formula & space group & case & method & remark & result \\
\hline
a-In–Ga–Zn–O with cation ratio In:Ga:Zn = 3:2:1 & - & O atom (bonded to 3 In and 1 Zn; 3.87 Å from the defect) at interstitial H (charge +1; as a hydroxyl; nearest metals In at 2.6 Å, Ga at 2.6 Å, In at 2.8 Å, In at 3.1 Å and In at 3.1 Å) & DFT (r2SCAN) & not checked against measurements; a learned potential made the glass; includes a lasting rearrangement of the glass; without the cell's charged background, about 0.2 eV higher per unit of positive charge; with the core hole its sign may differ & O 1s binding energy shift in the initial-state approximation, relative to the O mean in the pristine film 0.11 eV; change in the atom's initial-state O 1s binding energy on introducing the defect -0.08 eV \\
clean Ti-terminated TiN(111) surface with an adsorbed Ag_6 cluster & - & lowest-energy structure lying parallel to the surface & DFT-PBEsol & the slab's magnetism may be an artefact & shortest Ag-Ag internuclear distance in the cluster 2.89 Å; minimum distance to surface Ti atoms 2.72 Å; cluster charge by Bader (QTAIM) partitioning -3.24 e; sum of the Hirshfeld spin moments of the cluster atoms 0.0 μ_B; metal–support adhesion energy of the whole cluster, with the free cluster held in its adsorbed shape (positive if bound) 11.59 eV \\
gas-phase reaction Zr(tBu)4 → Zr(tBu)3 + tBu & - & - & a collision-limit estimate on PBE0-D3(BJ) & not checked against measurements & upper-limit estimate of log10(k$_∞$ / s⁻¹) at T = 200 °C -4.8; upper-limit estimate of log10(k$_∞$ / s⁻¹) at T = 300 °C -0.2; upper-limit estimate of log10(k$_∞$ / s⁻¹) at T = 400 °C 3.0 \\
diamond cubic Si & Fd-3m & N on Si's site, in its lowest form at each charge & DFT (r2SCAN) & - & triply degenerate eigenvalue of the elastic dipole tensor (q = +1, E$_F$ = E$_v$, > 0 for dilatation of the crystal) -15.4 eV \\
gaseous SiH2F & - & name: fluorosilyl radical & ωB97X-D3(BJ) & - & Hirshfeld charge of the silicon atom 0.33 e; Hirshfeld charge q(H) per atom -0.07 e; Hirshfeld charge of the fluorine atom -0.20 e; net Hirshfeld spin population at the Si site 0.81; Hirshfeld spin on each H 0.06; net Hirshfeld spin population at the F site 0.07 \\
amorphous indium-zinc oxide (1:1 In:Zn) & - & O atom (bonded to 3 In and 1 Zn; 3.41 Å from the defect) at interstitial H (charge +1; as a hydroxyl; nearest metals Zn at 2.3 Å, Zn at 2.5 Å, In at 2.6 Å, Zn at 2.9 Å and In at 2.9 Å) & HSE06 on r²SCAN geometries & such values missed their lab check; a learned potential made the glass & oxygen-17 quadrupolar coupling C_Q -2.06 MHz \\
LaF3(0001) & - & reaction La* + 3 F* + 2 PMe3(g) → La vacancy + LaF3(PMe3)2(g) at a top La atom (originally bonded to 9 F), 1.33 nm² cell & r²SCAN+rVV10 & not checked against measurements & overall energy of reaction per atom etched 4.68 eV \\
gaseous Ir(SiH3)(CO)4⁺ & - & doublet, cation of: tetracarbonyl(silyl)iridium & ωB97X-D3(BJ) & - & Hirshfeld charge of the iridium atom 0.10 e; summed Hirshfeld charge of the atoms in the silyl ligand 0.11 e; Hirshfeld charge per carbonyl ligand 0.19 e; net Hirshfeld spin population at the Ir site 0.31; Hirshfeld spin on the silyl ligand 0.18; ρ$_{spin}$ per CO ligand (Hirshfeld) 0.14 \\
the bcc Mo(110) / CsCl-type RuSi(110) junction & - & listed from the bottom up, matched at 11:6 surface cells, strained by up to 1.8%, each crystal's close-packed rows turned from the last one's by 9° & RPBE & the same calculation in r2SCAN missed its lab check; an idealized interface & W$_{ad}$ of the Mo/RuSi interface with Mo below 3.31 J m⁻² \\
the gas-phase reaction AlCpI2 → AlCp + I2 & - & - & ωB97M-V//PBE0-D3(BJ) & this method missed its lab check on main-group barriers; the saddle lies below the separated products; the program warned about an electronic state; a bond opens before this saddle, over an unknown barrier & activation enthalpy ΔH‡ at 298 K, one step 286.8 kJ/mol \\
adsorbed Ru monomer at a type-B step (triangular microfacet) on Rh(111) & - & - & DFT-PBEsol & the same calculation in r2SCAN+rVV10 missed its lab check on metal adatoms; the adatom is metastable, as it's lower once it enters or rearranges the surface; functionals disagree on its spin & adsorption energy at the base of the step, with respect to an isolated atom (negative means binding) -6.439 eV \\
α-quartz silicon(IV) oxide & - & substitutional Sn impurity at the Si site neighboring a substitutional B impurity at the Si site (Sn$_{\mathrm{Si}}$–B$_{\mathrm{Si}}$), charge 0, spin 1/2, about C1 symmetry, nucleus: O with 2 Si at 1.60 to 1.61 Å, 4.34 Å from the atom with the most spin & r²SCAN on HSE06 geometries & in a test radical the isotropic part was over 25% off the all-electron value & ¹⁷O isotropic hyperfine coupling constant -2.12 MHz; anisotropic part b of the ¹⁷O hyperfine interaction (A∥ = a$_{iso}$ + 2b) -4.36 MHz \\
cubic boron monoarsenide & F$\bar{4}$3m & B vacancy (V$_{\mathrm{B}}$), N↑ − N↓ equivalent to 1 μB at q = -2 and 0 μB at q = -3 & DFT (r2SCAN) & such values missed their lab check & luminescence band width at 0 K for capture of a hole by the defect with charge -3 0.10 eV \\
C at the Ru(0001)/TiN(001) coincidence interface & - & most stable interstitial site, one solute atom per 1.01 nm², matched at 16:11 surface cells, rotated by 4.3°, TiN strained by 3.1% and -0.2% & DFT (r2SCAN) & not checked against measurements; an idealized interface, with no sites tried inside the TiN & energy change on moving the solute from an interstitial site in bulk Ru to the segregation site -0.91 eV \\
antipolar orthorhombic (Pbca) Hf0.5Zr0.5O2 with Ge on 6.25% of the cation sites & - & clamped to the polar phase's (001) plane at +2% biaxial strain, in its own lowest orientation, one quasi-random Hf15Zr15Ge2O64 cell & r²SCAN+rVV10 & - & effective coordination number of Ge 5.1; average length of bonds to Ge 1.922 Å; effective coordination number of Hf 6.8; average length of bonds to Hf 2.149 Å; effective coordination number of Zr 6.7; average length of bonds to Zr 2.160 Å \\
monoclinic hafnium dioxide & P2$_1$/c & substitutional Nb impurity at the Hf site neighboring a substitutional C impurity at the O site (Nb$_{\mathrm{Hf}}$–C$_{\mathrm{O}}$), charge -1, at a 4-fold site of O, C1 symmetry, local vibrational mode: the only one, mainly a stretch of Nb-C & DFT (r2SCAN) & its lab check passed, but had no case like this & harmonic wavenumber ν̃ 916 cm-1; harmonic LVM frequency (defect carbon as ¹³C instead of ¹²C) 887 cm-1 \\
cubic boron nitride & - & interstitial Fe (Fe$_{\mathrm{i}}$) & hybrid DFT (HSE06) & a lower state may be missing; this method missed its lab check on levels & photoluminescence linewidth at 300 K for recombination of a conduction-band electron with the defect in charge state +2 0.70 eV \\
zircon-type ZrSiO$_4$ & - & substitutional Sn impurity at the Zr site (Sn$_{\mathrm{Zr}}$) & G0W0 from r²SCAN + r²SCAN relaxation energies & the host's gap may be too narrow; not converged with the cell's size; not checked against measurements & (0/2−) transition level above the valence band 5.29 eV \\
amorphous indium-gallium oxide (1:2 In:Ga) & - & Ga atom (bonded to 5 O and 1 H; to 5 O without the defect; 1.76 Å from the defect) at an O vacancy holding one H (charge +1; as H on metal; the missing O was bonded to 2 In and 2 Ga; nearest metals Ga at 1.8 Å, Ga at 2.2 Å, In at 2.3 Å, In at 2.7 Å and Ga at 3.5 Å) & DFT (r2SCAN) & not checked against measurements; a learned potential made the glass; includes a lasting rearrangement of the glass; without the cell's charged background, about 0.2 eV higher per unit of positive charge; with the core hole its sign may differ & Ga 1s binding energy shift in the initial-state approximation, relative to the Ga mean in the pristine film 0.18 eV; change in the atom's initial-state Ga 1s binding energy on introducing the defect 0.05 eV \\
Al adatom on free-standing 1H-WS$_2$ monolayer with a WS_6 vacancy, one W removed with all six nearest S & - & - & r²SCAN+rVV10 & not checked against measurements; the empty opening is metastable; the atom falls into the opening, which then holds it; leaving the opening costs more & E$_b$ for penetration through the sheet, from the landing site 0.00 eV \\
bare amorphous InGaZnO4 & - & Si atom (in a molecule with no bond to the surface; bonded to 3 H and Si; one of 2 alike) of intact adsorbed Si2H6, coverage 0.86 per nm² & HSE06 ΔSCF on r²SCAN+rVV10 geometries & not checked against measurements; one small patch, and a learned potential made the glass; at best metastable, as a reacted form is lower & Si 2p3/2 core-electron binding energy shift (ΔCEBE) relative to Si bound to 3 H and Si in an isolated Si$_2$H$_6$ molecule -0.58 eV \\
4-cation-layer unsupported (101) slab of anatase TiO$_2$ (space group I41/amd) & - & 2×1 slab, coverage of 4 HF per 39 Å² on each face & PBEsol on r²SCAN+rVV10 geometries & not checked against measurements & surface formation energy (mean of both faces, relative to the crystal and free HF at 0 K) -1.1 J m⁻²; energy of adsorption on the initially bare film, per HF (negative when energetically favoured) -1.028 eV \\
one added water molecule (whole or as two hydroxyls) in amorphous In-Ga oxide (In:Ga = 3:1) & - & at a site beside a void where it rests at charge 0 as two hydroxyls, with O bonded to Ga at 1.97 Å, In at 2.23 Å, In at 2.63 Å, and O bonded to Ga at 1.91 Å, In at 2.28 Å & HISS & a learned potential made the glass; not checked against measurements, and a related check on crystals missed; one site in one model & relative energy of the two-OH form (intact molecule taken as zero) -1.03 eV \\
non-crystalline GeS$_2$ & - & reaction Ge-S + H2O → Ge-OH + H-S of one molecule with one Ge-S bond, for one 2.15 Å Ge–S bond chosen for its low-energy transition state, attacked Ge coordinated by 3 S, leaving S by 2 Ge, Ge–S–Ge angle 105° & r²SCAN on r²SCAN+rVV10 geometries & the same calculation in r2SCAN+rVV10 missed its lab check on reaction energies; a learned potential made the glass; the attacked bond doesn't fully break & ΔE$_r$ with respect to the isolated gas molecule and the empty glass host (exothermic if < 0) -0.63 eV \\
SiN(ads) on Si-terminated MoSi$_2$(112), tetragonal phase & - & - & optB88-vdW//rev-vdW-DF2 & the same calculation in rev-vdW-DF2 missed its lab check; the surface itself rearranges & formation energy referenced to gas-phase NH$_3$, SiH$_4$ and H$_2$ -0.35 eV \\
gaseous AlBr3(thf)⁺ & - & doublet, cation of: tribromo(tetrahydrofuran)aluminium & ωB97X-D3(BJ) & - & Hirshfeld charge of the aluminum atom 0.43 e; min. signed Hirshfeld charge on one Br atom -0.09 e; maximum Hirshfeld partial charge among the Br atoms 0.10 e; Hirshfeld charge on the tetrahydrofuran ligand 0.47 e; net Hirshfeld spin population at the Al site 0.01; min. Hirshfeld spin on one Br atom 0.00 \\
N occupying the oxygen site in amorphous 1:2:1 In-Ga-Zn oxide & - & q = 0, d(N–Ga) = 1.88, 1.90 Å, d(N–In) = 2.10 Å & DFT (r2SCAN) & a learned potential made the glass & Bader charge q$_{Bader}$ of that N -1.16 e \\
gas-phase reaction Si(nPr)Cl3 → SiCl3 + nPr & - & - & ωB97M(2)//PBE0-D3(BJ) & - & enthalpy of bond dissociation at 298 K 390.4 kJ/mol \\
aqueous conversion of [FeF2(H2O)4] (octahedral, quintet) to [FeF2(H2O)2] (tetrahedral, quintet) & - & mass-balanced with liquid-phase water & ωB97M-V/SMD//B3LYP-D4 with no outer waters & not checked against measurements & ΔG°(25 °C) 11.5 kJ/mol \\
bare NiAl(110) surface & - & S atom (bonded to C, and to Al and Ni of the surface) of intact adsorbed COS, surface coverage 1.08 nm⁻² & RPBE ΔSCF on r²SCAN+rVV10 geometries & not checked against measurements; at best metastable, as a reacted form is lower & S 2p3/2 binding energy shift relative to S bonded to C in gas-phase COS (work function of the adsorbate-free surface added) -3.98 eV \\
wurtzite AlN with Sc on 41.7% of the cation sites & - & (0001) film at -3% biaxial strain, one quasi-random Al28Sc20N48 cell, single domain & DFT-PBEsol & not checked against measurements & piezoelectric coefficient e$_{33}$ 1.77 C m⁻²; piezoelectric coefficient e$_{31}$ -0.78 C m⁻²; piezoelectric coefficient e$_{15}$ -0.42 C m⁻²; e$_{31}$,eff of a substrate-clamped thin film -1.84 C m⁻² \\
a-In–Ga–Zn–O with cation ratio In:Ga:Zn = 2:1:1 & - & O atom (bonded to 2 In and 1 Ga; 3.69 Å from the defect) at an O vacancy holding one H (charge +1; as H on metal; the missing O was bonded to 1 Ga and 2 Zn; nearest metals Ga at 1.9 Å, Zn at 2.0 Å, Zn at 2.8 Å, Zn at 3.0 Å and Zn at 3.3 Å) & DFT (r2SCAN) & such values missed their lab check; a learned potential made the glass & oxygen-17 quadrupolar coupling C_Q 4.86 MHz; quadrupole asymmetry parameter η 0.74 \\